{"formula": "amorphous InGaZnO4 (cooled at 270 K/ps)", "case": "O atom (bonded to 3 In and 1 Ga; 2.82 Å from the defect) at an O vacancy (charge +2; the missing O was bonded to 1 In and 2 Zn; nearest metals Zn at 1.9 Å, Zn at 2.3 Å, In at 2.4 Å, Zn at 3.3 Å and In at 3.3 Å)", "xc": "r²SCAN", "remark": "not checked against measurements; a learned potential made the glass; without the cell's charged background, about 0.2 eV higher per unit of positive charge; with the core hole its sign may differ", "initial-state chemical shift of the O 1s binding energy from its mean in the defect-free film [eV]": 0.13, "O 1s binding energy shift without final-state effects, relative to the same atom in the absence of the defect [eV]": 0.30}
{"formula": "MoSe2/MoSe2/WSe2 trilayer (bottom to top) with AbA BaB AbA stacking", "case": "sites lettered from the bottom, anions in capitals, strained to a common lattice", "xc": "HSE06 on r2SCAN+rVV10 geometries", "remark": "not checked against measurements", "valence band edge Ev at the zone centre relative to the vacuum above the top surface [eV]": -5.419, "contribution of layer 1 from the bottom to the valence band maximum [%]": 12, "contribution of layer 2 from the bottom to the valence band maximum [%]": 52, "contribution of layer 3 from the bottom to the valence band maximum [%]": 36, "energy of the conduction band bottom at 0.56 of the Γ-to-K line with the top-side vacuum level set to zero [eV]": -3.809, "contribution of layer 1 from the bottom to the conduction band minimum [%]": 38}
{"formula": "(001) face of bare monoclinic HfO2", "case": "ordered monolayer of the thiol C8H18S (R-SH → RS* + H*, R = octyl, H* on a surface anion), 3.79 molecules per nm², 1 per cell", "xc": "optB88-vdW on rev-vdW-DF2 geometries", "remark": "this kind of calculation missed its lab check; such changes were mostly too negative", "change in work function after coating, taken as the vacuum-level step with band bending neglected [eV]": -1.23}
{"formula": "the reaction SiCl2CH3* → SiClCH3* + Cl* on W(110)", "xc": "rev-vdW-DF2", "remark": "this method missed its lab check; further bonds break past the saddle", "intrinsic activation energy of the surface step, from the adsorbed reactant [eV]": 0.05}
{"formula": "tungsten on the boron site in freestanding monolayer h-BN", "xc": "HSE", "remark": "the conduction band edge is a weakly bound state; such values missed their lab check", "E_CBM - E(+/2+) [eV]": 6.87, "E_CBM - E(0/+) [eV]": 4.30, "E_CBM - E(−/0) [eV]": 0.56}
{"formula": "elementary step Al(CH3)2ClI* + ScI2* → Al(CH3)ClI* + Sc(CH3)I2* on Al/Sc-terminated Al3Sc(111)", "xc": "harmonic transition-state theory on rev-vdW-DF2", "remark": "this method missed its lab check on barriers; close to its periodic image, so may depend on the cell's size; the barrier may be too low, as DFT didn't follow the whole path; only an estimate, as no saddle converged", "log10 of the backward rate constant in site⁻¹ s⁻¹ at 300 °C and unit coverages": -1.4}
{"formula": "clean TiN(100) versus NH2/NH-terminated amorphous Si3N4 (4.3 and 4.3 nm⁻², respectively)", "case": "initial uptake of tricarbonyl(trimethylenemethane)ruthenium after the inhibitor butylamine (100 Pa; a full layer wherever it stays), precursor at 10 Pa", "xc": "transition-state theory on optB88-vdW//r2SCAN+rVV10 (no better than guessing on published processes)", "remark": "r2SCAN+rVV10 missed its lab check on sticking probabilities; first steps on ideal surfaces, not a film's selectivity; one patch of a glass that a learned potential made; the slab has a lower form; this approach missed its lab check on selectivity; uptake on Si3N4 is rough; uptake on TiN(100) may be too low", "decimal log of the ratio of uptake rates on TiN(100) and on Si3N4 at 150 °C": -39.1, "decimal log of the ratio of uptake rates on TiN(100) and on Si3N4 at 250 °C": -31.6}
{"formula": "bare Mo(110)", "case": "Ti atom (in Cl2Ti; bonded to 2 Cl, and to 4 Mo of the surface) of the adsorbed product of the step TiCl3* → TiCl2* + Cl* (earlier: TiCl4 dissociates at its bond to Cl), coverage 0.89 per nm²", "xc": "RPBE ΔSCF on r2SCAN+rVV10 geometries", "remark": "its lab check passed, but had no case like this; its calibration, in a metal, may not carry over; the product may have lower forms; less sure for a transition metal in a compound", "Ti 2p3/2 core-level binding energy relative to EF (calibrated against one experimental peak) [eV]": 453.87}
{"formula": "free-standing (101) slab of tetragonal (P42/nmc) Hf0.5Zr0.5O2 with 5 cation layers", "case": "indexed on a 3.6 × 3.6 × 5.2 Å cell, Hf and Zr in alternate planes, with 1 × (O replaced by 2 F) on each face per 45 Å² cell", "xc": "LDA on r2SCAN+rVV10 geometries", "remark": "not checked against measurements", "E_surf (mean of both faces, relative to the crystal and free HF and H2O at 0 K) [J/m2]": 0.53, "energy above the monoclinic bulk (space group P21/c), with HF and H2O referenced to the free molecules at 0 K [meV per cation]": 232.6, "parent-crystal ΔE vs. bulk monoclinic (P21/c) [meV per cation]": 84.7, "total-energy change per oxygen atom of the bare film replaced by 2 F, with uptake of HF and release of H2O (exothermic if negative) [eV]": -2.584, "absolute difference in E_vac between the top and bottom surfaces [eV]": 0.03}
{"formula": "Al interstitial in a-SiOCN with 11% H", "case": "charge +2, Fermi level at mid-gap, mean over cells' lowest sites", "xc": "PBEsol on r2SCAN geometries", "remark": "not checked against measurements; the glass is a bond-switching model; charge or spin leaves the guest in some cells", "solution energy referenced to bulk Al [eV]": 2.85, "dissolution energy with respect to a free Al atom [eV]": -0.96}
{"formula": "amorphous In2O3", "case": "O atom (of those within 4 Å) whose 1s level changes most at an O vacancy (charge +2)", "xc": "LAK with a full core hole on r2SCAN geometries", "remark": "such values missed their lab check; a learned potential made the glass; some sites aren't minima in HSE06; some sites include a lasting rearrangement of the glass", "shift in the centre of gravity of the O K-edge absorption with respect to the same atom in the absence of the defect, mean across 16 sites [eV]": -0.11, "shift in the center of gravity of the O K-edge absorption spectrum relative to the same atom in the defect-free structure, lowest value among 16 sites [eV]": -0.54, "change in centroid energy of an atom's O K-edge absorption on introducing the defect, highest of 16 sites [eV]": 0.30, "standard deviation (1σ) of the O K-edge absorption centroid shift over 16 sites [eV]": 0.24, "shift of the centroid of the O K-edge absorption (relative to the same atom without the defect, mean over the 9 sites where it's bonded to 3 In) [eV]": -0.07, "shift of the centroid of the O K-edge absorption (relative to the same atom without the defect, mean over the 7 sites where it's bonded to 4 In) [eV]": -0.14}
{"formula": "Ir(C2H4)(CO)3* dissociation into Ir(CO)3* and C2H4* on Ir(111)", "xc": "harmonic transition-state theory on optB88-vdW//rev-vdW-DF2", "remark": "the same calculation in rev-vdW-DF2 missed its lab check on barriers; a ligand is bound by another atom than usual; an earlier saddle may be higher", "log10 of the rate constant of the forward reaction in s⁻¹ at 200 °C": 3.2, "log10 of the rate constant of the forward reaction in s⁻¹ at 300 °C": 5.1, "log10 of the rate constant of the forward reaction in s⁻¹ at 400 °C": 6.4}
{"formula": "MgO", "sg": "Fm-3m", "case": "As on Mg's site, charge +1, no free-carrier scattering, 1e20 defects/cm³", "xc": "PBEsol (partly with r2SCAN force constants) + T-matrix and Boltzmann transport", "remark": "the same calculation in r2SCAN missed its lab check on dopants that give free carriers; the defect's scattering is probably a little low", "average defect scattering rate of 2 THz phonons from the force-constant difference alone [ns⁻¹]": 0.089, "average defect scattering rate of 3 THz phonons from the force-constant difference alone [ns⁻¹]": 0.43, "average defect scattering rate of 4 THz phonons from the force-constant difference alone [ns⁻¹]": 1.5, "average defect scattering rate of 6 THz phonons from the force-constant difference alone [ns⁻¹]": 38, "average defect scattering rate of 8 THz phonons from the force-constant difference alone [ns⁻¹]": 77, "average defect scattering rate of 12 THz phonons from the force-constant difference alone [ns⁻¹]": 130}
{"formula": "amorphous SiO2 surface with 4.1 OH nm⁻²", "case": "etch step (*O)3Si(OH) + HCl(g) → (*O)3SiCl + H2O(g) (HCl replacing OH), at a site where one Si atom starts bonded to O at 1.60, O at 1.63, O at 1.64, O at 1.64 Å, 1.45 nm² cell", "xc": "ωB97M-V//r2SCAN+rVV10 with a CCSD(T) cluster correction", "remark": "r2SCAN+rVV10 missed its lab check on barriers; one patch of a glass that a learned potential made; one site of one small amorphous model; the surface is metastable, as it has a lower form", "activation energy Ea, referenced to the adsorbed state [eV]": 1.28, "transition state energy with respect to the separated reactants [eV]": 0.95, "reverse barrier height referenced to the adsorbed products [eV]": 0.84}
{"formula": "a-In-Zn-O (cation ratio In:Zn = 1:3)", "case": "O atom (bonded to 3 In and 2 Zn at 2.07 to 2.57 Å), defect-free, quenched sample 1", "xc": "r²SCAN", "remark": "such values missed their lab check; a learned potential made the glass; the sign means little, as η is near 1", "¹⁷O quadrupolar coupling constant C_Q [MHz]": 1.81, "quadrupole asymmetry parameter η": 0.97}
{"formula": "O(2×2)/Ru(0001) surface with hcp-site O at 1/4 ML coverage", "case": "Cl atom (bonded to Zr, and to 2 Ru of the surface) of intact adsorbed ZrCl4, coverage 0.99 per nm²", "xc": "r2SCAN ΔSCF on r2SCAN+rVV10 geometries", "remark": "not checked against measurements", "Cl 2p3/2 binding energy shift relative to Cl bonded to Zr in gas-phase ZrCl4 (work function of the adsorbate-free surface added) [eV]": -1.96, "Cl 2p3/2 BE shift, initial-state part (adsorbate-free surface WF added, reference: Cl bonded to Zr in gas-phase ZrCl4) [eV]": 0.73, "final-state component ΔE_final of the Cl 2p3/2 shift from Cl bonded to Zr in ZrCl4 gas, after addition of the work function of the surface without adsorbate [eV]": -2.69}